Calculations on the reaction Rh(acac)(CO)2(g) + 1/2 H2(g) → Rh(s) + CH3CCH(g) + CH2CO(g) + 2 CO(g) + H2O(g) (acac: acetylacetonate) with optB88-vdW//rev-vdW-DF2 (remark: this method missed its lab check, putting depositions too far uphill) yield an E<sub>elec</sub>(products) − E<sub>elec</sub>(reactants) of 4.46 eV, a Gibbs free energy of reaction at 200 °C and 1 bar partial pressure of each gas of 1.53 eV, a Gibbs free energy of reaction at 300 °C and 1 bar partial pressure of each gas of 0.97 eV and a Gibbs free energy of reaction at 400 °C and 1 bar partial pressure of each gas of 0.41 eV.

Calculations on H2 adsorbed on bare Pt(111) (coverage 0.94 per nm², intact) with r2SCAN+rVV10 (remark: this method missed its lab check; at best metastable, as a reacted form is lower in r2SCAN+rVV10) yield an energy of adsorption, negative when adsorption is favorable of -0.08 eV.

Calculations on the step from cyclo[C(CHCH<sub>3</sub>)CHCHCHCH]* and O* (initial state) to cyclo[C(CHCH<sub>2</sub>)CHCHCHCH]* and OH* (final state) on the Ir(111) facet with harmonic transition-state theory on RPBE//rev-vdW-DF2 (remark: a lower path, on which other bonds change too, may exist) yield a log₁₀(k<sub>1</sub>/s⁻¹), forward step, per site with θ = 1 for each adsorbed reactant, T = 200 °C of -2.7, a log₁₀(k<sub>1</sub>/s⁻¹), forward step, per site with θ = 1 for each adsorbed reactant, T = 300 °C of 0.1, a log₁₀(k<sub>1</sub>/s⁻¹), forward step, per site with θ = 1 for each adsorbed reactant, T = 400 °C of 2.1 and a log10 of the site-normalized backward rate constant in s⁻¹ at unit coverages, 300 °C of 2.8.

With r2SCAN meta-GGA, we obtain for interstitial O next to interstitial O in HfO2 (Pca21) (in its lowest form at each charge) (remark: not checked against measurements) a lowest principal value of the elastic dipole tensor for q = -2, E<sub>F</sub> = E<sub>VBM</sub> (positive = expansive) of 6.4 eV, a middle of the three eigenvalues of the elastic dipole P, charge state q = -2, Fermi level pinned at the VBM, P > 0 for expansion of 19.9 eV and a maximum principal elastic dipole, charge -2, E<sub>F</sub> − E<sub>VBM</sub> = 0 (positive for expansion) of 33.6 eV.

Calculations on HexSH adsorbed on bare Ru(0001) (coverage 0.99 per nm², intact) with vdW-DF2 (remark: at best metastable, as a reacted form is lower in r2SCAN+rVV10) yield a shortest S_ads–Ru_surf bond distance of 2.44 angstrom.

With r2SCAN meta-GGA, we obtain for an O atom (bonded to 3 In and 1 Zn; 2.91 Å from the defect) at interstitial H (charge +1; as a hydroxyl; nearest metals In at 2.6 Å, In at 2.6 Å, In at 2.7 Å, In at 2.8 Å and In at 2.8 Å) in In-Zn-O in the amorphous phase (In:Zn at. ratio 1:1) (remark: such values missed their lab check; a learned potential made the glass; includes a lasting rearrangement of the glass; the sign means little, as η is near 1) a ¹⁷O C_Q of 3.02 MHz and a quadrupolar asymmetry parameter η<sub>Q</sub> of 0.94.

Calculations on SiMe3(NHSiMe3) adsorbed on a free monolayer of MoS2 (coverage 0.72 per nm², intact) with r2SCAN+rVV10 (remark: not checked against measurements) yield an energy of adsorption, negative when adsorption is favorable of -0.52 eV.

Calculations on single Pb atom on freestanding monolayer 1H-WS<sub>2</sub> with one W and three adjacent S atoms removed from the upper face (adsorption site on approach from below) with r2SCAN+rVV10 (remark: this method missed its lab check) yield a z coordinate relative to the sheet's mid-plane of -2.81 angstrom.

With HSE06 on r2SCAN geometries, we obtain for an O atom (bonded to 3 In at 2.05 to 2.14 Å) in amorphous In-Zn oxide (In:Zn = 5:1) (defect-free, quenched sample 2) (remark: such values missed their lab check; a learned potential made the glass) a ¹⁷O C_Q of 5.47 MHz.

Calculations on the surface dissociation step CO(ad) → C(ad) + O(ad) on NiAl(110), Al/Ni termination with harmonic transition-state theory on rev-vdW-DF2 (remark: this method missed its lab check on barriers) yield a log₁₀ of the forward rate constant k<sub>f</sub> (s⁻¹) at 200 °C of -4.3, a log₁₀ of the forward rate constant k<sub>f</sub> (s⁻¹) at 300 °C of -1.5, a log₁₀ of the forward rate constant k<sub>f</sub> (s⁻¹) at 400 °C of 0.4, a log10 of the site-normalized backward rate constant in s⁻¹ at unit coverages, 300 °C of -2.6 and a common logarithm of the reaction probability per molecule striking the surface from the gas at 300 °C of -6.4.

With r2SCAN meta-GGA, we obtain for the jump of one host Si atom into a neighboring Si vacancy in lanthanum disilicide (LaSi<sub>2</sub>) (I4<sub>1</sub>/amd, tetragonal) (2.44 Å hop along (-0.5, 0, 0.08) in fractional coordinates) (remark: not checked against measurements) a migration barrier of 0.57 eV.

Calculations on C<sub>2</sub>H<sub>6</sub> adsorbate on the aluminum-terminated (001) face of θ-CuAl<sub>2</sub> with r2SCAN+rVV10//rev-vdW-DF2 (remark: the same calculation in rev-vdW-DF2 missed its lab check on binding energies) yield a harmonic free energy of adsorption at 10 Pa and 200 °C of 0.72 eV, a harmonic free energy of adsorption at 10 Pa and 300 °C of 0.90 eV and a harmonic free energy of adsorption at 10 Pa and 400 °C of 1.07 eV.

Calculations on AlN in the flat-layer P6_3/mmc-type hexagonal structure (planarity imposed), 16.7% of cation sites occupied by Y (epitaxial constraint: wurtzite-phase (0001), biaxial strain +1%, single quasirandom configuration, Al<sub>40</sub>Y<sub>8</sub>N<sub>48</sub>) with DFT (PBEsol) (remark: not checked against measurements) yield an energy above the wurtzite film of 292.7 meV per formula unit.

With HSE06 on r2SCAN geometries, we obtain for a recoiling N atom in Si3N4 (β-Si3N4 structure, off the threefold axes, bonded to 3 Si, 182-atom cell at 0 K, kicked along [0.21 -0.78 0.57 1], 27° from pointing at a bonded neighbour, on a line that passes 0.8 Å from the Si atom 1.5 Å ahead, one trajectory after a recoil of 24.8 eV) (remark: not checked against measurements) a max. PE over trajectory frames (perfect lattice taken as zero) of 19.40 eV.

With HISS, we obtain for N on O's site in amorphous In-Zn oxide (In:Zn = 1:3) (at an O site originally bonded to Zn at 1.95 Å, Zn at 1.98 Å, Zn at 2.01 Å, In at 2.22 Å) (remark: a learned potential made the glass; not checked against measurements, and a related check on crystals missed; one site in one model) an incorporation energy of ½N<sub>2</sub> into the O vacancy (initial charge 0, final charge -1, Fermi energy at the CBM, negative if exothermic) of -1.00 eV and an incorporation energy of ½N<sub>2</sub> into the O vacancy (initial charge +2, final charge -1, Fermi energy at the CBM, negative if exothermic) of -2.70 eV.

Calculations on interstitial F in amorphous In-Ga-Zn-O with an In:Ga:Zn atomic ratio of 1:3:2 (site of a twofold-coordinated fluoride anion at charge -1, F–Zn and F–Ga distances of 1.96 and 1.98 Å respectively, Fermi energy at the conduction band edge, with respect to ½F<sub>2</sub>) with HISS (remark: a learned potential made the glass; not checked against measurements; one site in one model) yield an energy of formation for charge state -1 of -4.10 eV.

Calculations on Zn substituting for one Mo atom at a depth of 2.5 Å in Mo(111) with RPBE on rescaled rev-vdW-DF2 geometries (remark: the same calculation in rev-vdW-DF2 missed its lab check on pure metals) yield an E<sub>sub</sub> (Zn replacing Mo, solid Zn and Mo as references) of 0.96 eV and an energy of segregation from the corresponding site 5.2 Å deep to this site (negative if favorable) of 0.00 eV.

Calculations on gaseous InH(OMe)2 (name: hydridodimethoxoindium) with ωB97M-V//ωB97X-D3(BJ) (remark: not checked against measurements) yield an ionization energy without geometry relaxation of 9.63 eV, an adiabatic ionization energy (rearranged cation) of 8.24 eV, an adiabatic electron affinity of 1.00 eV and an anion vertical electron detachment energy (VEDE) of 2.00 eV.

Calculations on a C atom (bonded to O and Co; one of 3 alike) of gaseous tricarbonyl(nitrosyl)cobalt (Co(CO)3(NO)) (single molecule in vacuum) with r2SCAN+rVV10 yield an internuclear distance of the carbon-oxygen bond of 1.14 angstrom and an internuclear distance of the carbon-cobalt bond of 1.78 angstrom.

Calculations on the reaction Si-C + HBr → Si-Br + H-C of one molecule with one Si-C bond in a-SiCN:H with 39 at.% H (modeled as Si<sub>36</sub>N<sub>22</sub>C<sub>28</sub>H<sub>54</sub>) (single typical site, bond length 1.91 Å, target Si coordination: 1 N and 3 C, leaving C coordination: 4 Si, angles to the bond at C: 99°, 102°, 108°) with r2SCAN+rVV10 (remark: the glass is a bond-switching model; the molecule splits at another bond first) yield a calculated E<sub>g</sub>(Γ) of the product cell of 3.65 eV.

Calculations on the formation of trigonal bipyramidal [TiF<sub>2</sub>(OH)<sub>2</sub>(H<sub>2</sub>O)] (singlet) from distorted octahedral [TiF<sub>2</sub>(OH)<sub>2</sub>(H<sub>2</sub>O)<sub>2</sub>] (singlet) in water (stoichiometry completed with H₂O(l)) with r2SCAN-D4/SMD//B3LYP-D4 with no outer waters (remark: not checked against measurements) yield a ΔG⦵ at 25 °C of 8.5 kJ mol⁻¹.

Calculations on the gas-phase reaction TaCp(CO)4 → TaCp(CO)3 + CO with ωB97M(2)//PBE0-D3(BJ) (remark: not checked against measurements; a ground state's spin is unsure) yield a heat of reaction, ΔH, at 298 K of 213.0 kJ mol⁻¹.

Calculations on Ni on Si's site in TiSi2 (Fddd) with RPBE on r2SCAN geometries (remark: not checked against measurements) yield a solution energy of Ni relative to bulk Ni and bulk Si of 1.00 eV.

With PBE0-D3(BJ), we obtain for the gas-phase reaction Ti(NEt2)(OMe)3 → Ti(NEt2)(OMe)2 + OMe (remark: not checked against measurements) an enthalpy of bond dissociation at 298 K of 380.7 kJ mol⁻¹ and a ΔS<sub>rxn</sub> at 298 K and 1 bar of 171 J/(mol K).

With r2SCAN+rVV10, we obtain for hydroxyl-covered MgO(111) with a starting bridging OH coverage of 13.1 nm⁻², after ligand exchange of 13.1 OH per nm² for Cl (cell area 0.92 nm²) (remark: a rebuilt layer, which a real surface needn't reach) an avg. Bader partial charge prior to modification, surface Mg binding 1 added Cl of 1.75 e, a mean net atomic charge (Bader) after modification, surface Mg with 1 added Cl neighbors of 1.74 e, a starting mean length of the surviving Mg–O back bonds at surface Mg to which 1 added Cl will be bonded of 2.091 angstrom and a mean bond distance from surface Mg carrying 1 added Cl to its back-bonded O neighbours, intact bonds, after modification of 2.061 angstrom.

With r2SCAN meta-GGA, we obtain for RuAl (CsCl structure) Σ3 (111)[1-10] STGB containing P substituted for Al (6.49 solutes per nm² of boundary) a min. P-Ru interatomic distance, d<sub>min</sub> of 2.32 angstrom, a Bader partial charge on the P solute of -0.27 e and a solute-induced expansion normal to the boundary (relative to the clean boundary) of 0.04 angstrom.

With binary-encounter-Bethe (BEB) theory on Hartree-Fock orbitals with an ωB97M-V threshold, we obtain for gaseous Ge(CH2tBu)Cl3 (name: trichloro(neopentyl)germane) (remark: not checked against measurements) a Maxwellian electron-impact ionization rate coefficient at T<sub>e</sub> = 2 eV of 2.8e-16 m³/s, a Maxwellian electron-impact ionization rate coefficient at T<sub>e</sub> = 3 eV of 3.1e-15 m³/s, a Maxwellian electron-impact ionization rate coefficient at T<sub>e</sub> = 5 eV of 2.5e-14 m³/s and a Maxwellian electron-impact ionization rate coefficient at T<sub>e</sub> = 10 eV of 1.5e-13 m³/s.

With r2SCAN-D4//ωB97X-D3(BJ), we obtain for dissociative ionization of gas-phase CoCl<sub>2</sub>(C<sub>2</sub>H<sub>4</sub>) by electron impact to give CoCl(C<sub>2</sub>H<sub>4</sub>)⁺ + Cl + 2e⁻ (remark: not checked against measurements) a thermodynamic threshold (T = 0 K) of 11.29 eV.

Calculations on a surface O atom (bonded to H and Al, and to Si of the adsorbate; level with the adsorbate-free surface's top heavy atom) beside intact adsorbed Si(nPr)Cl3 on non-crystalline Al<sub>2</sub>O<sub>3</sub> carrying 7.2 OH per nm² of surface (θ = 0.90 nm⁻²) with r2SCAN on r2SCAN+rVV10 geometries (remark: one small patch, and a learned potential made the glass; the surface is metastable, as it has a lower form; at best metastable, as a reacted form is lower; a bond of the surface opens) yield an atoms-in-molecules (AIM) charge on O in the ground state of -1.49 e and a Bader charge of O with the core hole (hole charge included) of -0.99 e.

Calculations on a surface Si atom (bonded to 2 Co, and to N of the adsorbate; 0.1 Å above the adsorbate-free surface's top heavy atom; one of 2 alike) beside adsorbed atomic N on uncovered (111) face of CoSi<sub>2</sub> with a terminal silicon–cobalt–silicon trilayer (θ = 0.91 nm⁻²) with r2SCAN+rVV10 (remark: a bond of the surface opens) yield a distance from Si to its nearest bonded Co neighbour of 2.25 angstrom, a longest Si-Co bond distance of 2.29 angstrom and a distance from surface Si to the bonded N atom of the adsorbate of 1.79 angstrom.

Calculations on a single Zr adatom on the Si-terminated surface of the CrB-type ZrSi(010) slab (unreconstructed surface, lowest-energy termination) with r2SCAN meta-GGA (remark: not checked against measurements; uses lower magnetic states in which it wasn't relaxed) yield an effective attempt frequency ν* (Vineyard) for migration along [001] of 0.25 THz and an absolute value of the imaginary vibrational frequency at the transition state, along [001] of 1.2 THz.

Calculations on NO(ads) on NiSi<sub>2</sub>(111) with Si termination with rev-vdW-DF2 (remark: this method missed its lab check on binding energies; the surface itself rearranges) yield a harmonic free energy of adsorption at 10 Pa and 200 °C of -0.35 eV, a harmonic free energy of adsorption at 10 Pa and 300 °C of -0.09 eV and a harmonic free energy of adsorption at 10 Pa and 400 °C of 0.17 eV.